* HfO2 (Pca21), N on O's site next to N on O's site, charge +3, spin 1/2, on the O site with 3 Hf at a mean 2.10 Å and the O site with 4 Hf at a mean 2.18 Å, about C1 symmetry, nucleus: Hf with 5 O at 1.96 to 2.16 Å and 2 N at 2.24 to 2.40 Å, 2.4 Å from the atom with the most spin: DD-PBE0 on HSE06 geometries (remark: the electron may be partly the host's own; the isotropic part lacks core polarization) isotropic component of the ¹⁷⁷Hf hyperfine tensor -17.7 MHz, axial part (A∥ − A_iso)/2 of the ¹⁷⁷Hf hyperfine tensor 7.07 MHz